DFT results

GGA-PBEsol gives sudburyite (PdSb) (at 2 GPa) a ρ<sub>0λ</sub> within the basal plane of 10.18 10⁻¹⁶ Ω m² and a c-axis resistivity–mean free path product of 10.20 10⁻¹⁶ Ω m². GGA-PBE gives TaWN [P3m1, No. 156] (on the lattice of TaWC) a ρ<sub>0λ</sub> within the basal plane of 7.152 10⁻¹⁶ Ω m² and a c-axis resistivity–mean free path product of 5.616 10⁻¹⁶ Ω m². LDA (VWN) gives WC-type MoC a ρ<sub>0λ</sub> within the basal plane of 15.48 10⁻¹⁶ Ω m² and a c-axis resistivity–mean free path product of 18.85 10⁻¹⁶ Ω m². GGA-PBEsol gives Ca<sub>2</sub>N [R-3m, No. 166] a ρ<sub>0λ</sub> within the basal plane of 21.64 10⁻¹⁶ Ω m² and a c-axis resistivity–mean free path product of 246.8 10⁻¹⁶ Ω m². AM05 predicts that Re<sub>2</sub>Al [I4/mmm, No. 139] has a ρ<sub>0λ</sub> within the basal plane of 11.13 10⁻¹⁶ Ω m² and a c-axis resistivity–mean free path product of 13.80 10⁻¹⁶ Ω m². GGA-PBEsol predicts that 9R Li [R-3m, No. 166] has a ρ<sub>0λ</sub> within the basal plane of 9.502 10⁻¹⁶ Ω m², a c-axis resistivity–mean free path product of 9.836 10⁻¹⁶ Ω m² and a structural energy difference ΔE relative to the bcc phase of -1.66 meV per atom. GGA-PBEsol predicts that AlWCO [P3m1] has a ρ<sub>0λ</sub> within the basal plane of 12.34 10⁻¹⁶ Ω m² and a c-axis resistivity–mean free path product of 22.65 10⁻¹⁶ Ω m². GGA-PBE gives ZrHfN<sub>2</sub> [P-6m2, No. 187] a ρ<sub>0λ</sub> within the basal plane of 27.73 10⁻¹⁶ Ω m², a c-axis resistivity–mean free path product of 6.773 10⁻¹⁶ Ω m², a polycrystalline Poisson's ratio ν (Hill average) of 0.253, a longitudinal sound velocity v<sub>l</sub> (polycrystalline) of 6.629 km s⁻¹, a polycrystalline transverse sound velocity of 3.813 km s⁻¹ and a θ<sub>D</sub>^el of 552.0 K. PBE+D4 predicts that bct In (at 8 GPa) has a ρ<sub>0λ</sub> within the basal plane of 6.298 10⁻¹⁶ Ω m² and a c-axis resistivity–mean free path product of 6.092 10⁻¹⁶ Ω m². r²SCAN predicts that white tin (Sn) (at 3 GPa) has a ρ<sub>0λ</sub> within the basal plane of 8.150 10⁻¹⁶ Ω m² and a c-axis resistivity–mean free path product of 9.108 10⁻¹⁶ Ω m². GGA-PBEsol gives D022 TiAl<sub>3</sub> a ρ<sub>0λ</sub> within the basal plane of 14.02 10⁻¹⁶ Ω m² and a c-axis resistivity–mean free path product of 14.75 10⁻¹⁶ Ω m². GGA-PBE predicts that SbAuNiSn [P3m1, No. 156] has a ρ<sub>0λ</sub> within the basal plane of 9.947 10⁻¹⁶ Ω m² and a c-axis resistivity–mean free path product of 16.94 10⁻¹⁶ Ω m². PBE+D3(BJ) predicts that 3R-TaS<sub>2</sub> has a ρ<sub>0λ</sub> within the basal plane of 10.93 10⁻¹⁶ Ω m² and a c-axis resistivity–mean free path product of 339.6 10⁻¹⁶ Ω m². GGA-PBEsol gives HfTaC<sub>2</sub> [R-3m, No. 166] a ρ<sub>0λ</sub> within the basal plane of 10.38 10⁻¹⁶ Ω m² and a c-axis resistivity–mean free path product of 9.506 10⁻¹⁶ Ω m². WC gives α-Hf a ρ<sub>0λ</sub> within the basal plane of 15.11 10⁻¹⁶ Ω m² and a c-axis resistivity–mean free path product of 11.43 10⁻¹⁶ Ω m². GGA-PBEsol predicts that Zr<sub>2</sub>Zn [I4/mmm, No. 139] has a ρ<sub>0λ</sub> within the basal plane of 8.728 10⁻¹⁶ Ω m² and a c-axis resistivity–mean free path product of 11.75 10⁻¹⁶ Ω m². GGA-PBEsol predicts that hexagonal close-packed Lu has a ρ<sub>0λ</sub> within the basal plane of 13.49 10⁻¹⁶ Ω m² and a c-axis resistivity–mean free path product of 5.801 10⁻¹⁶ Ω m². GGA-PBEsol gives NiCu<sub>2</sub>Zn [P4/mmm, No. 123] (at 6 GPa) a ρ<sub>0λ</sub> within the basal plane of 9.282 10⁻¹⁶ Ω m² and a c-axis resistivity–mean free path product of 17.77 10⁻¹⁶ Ω m². GGA-PBE predicts that TiNbC2 [R-3m] has a ρ<sub>0λ</sub> within the basal plane of 10.15 10⁻¹⁶ Ω m² and a c-axis resistivity–mean free path product of 9.766 10⁻¹⁶ Ω m². GGA-PBE gives SrSi<sub>2</sub> [P-3m1, No. 164] (on the lattice of CaSi2) a ρ<sub>0λ</sub> within the basal plane of 25.03 10⁻¹⁶ Ω m² and a c-axis resistivity–mean free path product of 36.40 10⁻¹⁶ Ω m². GGA-PBE predicts that ZrVN<sub>2</sub> [P3m1, No. 156] (on the lattice of NbVN2) has a ρ<sub>0λ</sub> within the basal plane of 15.82 10⁻¹⁶ Ω m² and a c-axis resistivity–mean free path product of 7.016 10⁻¹⁶ Ω m². GGA-PBEsol predicts that TiWN<sub>2</sub> [P-6m2, No. 187] has a ρ<sub>0λ</sub> within the basal plane of 27.32 10⁻¹⁶ Ω m² and a c-axis resistivity–mean free path product of 73.86 10⁻¹⁶ Ω m². GGA-PBEsol predicts that NbVC<sub>2</sub> [R3m, No. 160] has a ρ<sub>0λ</sub> within the basal plane of 9.977 10⁻¹⁶ Ω m² and a c-axis resistivity–mean free path product of 13.39 10⁻¹⁶ Ω m². GGA-PBEsol predicts that AlCu [R-3m, No. 166] (on the lattice of PtCu) has a ρ<sub>0λ</sub> within the basal plane of 7.494 10⁻¹⁶ Ω m² and a c-axis resistivity–mean free path product of 9.871 10⁻¹⁶ Ω m². GGA-PBEsol gives PdPt3 [P4/mmm] a ρ<sub>0λ</sub> within the basal plane of 3.914 10⁻¹⁶ Ω m² and a c-axis resistivity–mean free path product of 4.263 10⁻¹⁶ Ω m². GGA-PBEsol predicts that Pt3Cu [P-6m2] (on the lattice of Co3Cu) has a ρ<sub>0λ</sub> within the basal plane of 4.178 10⁻¹⁶ Ω m² and a c-axis resistivity–mean free path product of 5.920 10⁻¹⁶ Ω m². GGA-PBE gives PtCu [I41/amd] a ρ<sub>0λ</sub> within the basal plane of 14.37 10⁻¹⁶ Ω m² and a c-axis resistivity–mean free path product of 10.96 10⁻¹⁶ Ω m². GGA-PBE predicts that TaNbC<sub>2</sub> [R-3m, No. 166] has a ρ<sub>0λ</sub> within the basal plane of 7.505 10⁻¹⁶ Ω m² and a c-axis resistivity–mean free path product of 8.921 10⁻¹⁶ Ω m². GGA-PBE predicts that hcp Zn [P63/mmc] has a ρ<sub>0λ</sub> within the basal plane of 11.12 10⁻¹⁶ Ω m² and a c-axis resistivity–mean free path product of 7.178 10⁻¹⁶ Ω m². GGA-PBE gives TiTaAl<sub>2</sub> [I4/mmm, No. 139] a ρ<sub>0λ</sub> within the basal plane of 10.66 10⁻¹⁶ Ω m² and a c-axis resistivity–mean free path product of 10.77 10⁻¹⁶ Ω m². PBE+D3(BJ) predicts that HfTe<sub>2</sub> [P-3m1, No. 164] (at 6 GPa) has a ρ<sub>0λ</sub> within the basal plane of 16.67 10⁻¹⁶ Ω m² and a c-axis resistivity–mean free path product of 53.37 10⁻¹⁶ Ω m². GGA-PBE predicts that alpha-Zr [P63/mmc] has a ρ<sub>0λ</sub> within the basal plane of 16.11 10⁻¹⁶ Ω m², a c-axis resistivity–mean free path product of 10.30 10⁻¹⁶ Ω m², a polycrystalline Poisson's ratio ν (Hill average) of 0.339, a longitudinal sound velocity v<sub>l</sub> (polycrystalline) of 4.636 km s⁻¹, a polycrystalline transverse sound velocity of 2.290 km s⁻¹ and a θ<sub>D</sub>^el of 268.1 K. Experimentally, it has a Poisson's ratio of 0.33 (α, hcp, polycrystal), a longitudinal speed of sound of 4.65 km/s (polycrystal, 293 K), a transverse speed of sound of 2.25 km/s (polycrystal, 293 K) and a Debye temperature of 290 K (hexagonal).